Computed values

PBEsol gives RuFeCa3O8 (R3m) a ΔHf of -1.90 eV per atom.

HSE06 gives Cd4Sn4Te3Se5 (Cmm2) a theoretical electronic band gap of 0.60 eV.

HISS predicts that Sc5P4S (I4/mmm) has a theoretical electronic band gap of 0.00 eV.

HSE06 predicts that Pt2NiAgAl6 (P3m1) has a theoretical electronic band gap of 0.00 eV.